DFT results

orthorhombic Sb2Se3 (space group Pnma), Ru interstitial (Ru(i)) by HSE06 => closest ruthenium–antimony distance, charge state +3 2.50 Å, closest ruthenium–antimony distance, charge state +2 2.48 Å, closest ruthenium–selenium distance, charge state -2 2.52 Å